Calculated properties

* cubic Co4 Cr1 Ge4 Mn7 in P-43m: DFT-PBEsol (remark: doubtful) density of states within about 0.4 eV of the Fermi energy 0.687 states/eV per atom, near-E_F spin polarization 58.38 %, largest on-site spin moment 2.648 μ_B, excess enthalpy over a mechanical mixture of F-43m Cr2CoGe and F-43m Mn2CoGe -16.59 meV per atom
* alpha-ZrSi in Pnma, (110) surface, 9.9 Å film: DFT-HSE06 (remark: doubtful: it includes the strain energy of another functional's geometry) surface formation energy 1.9 J/m²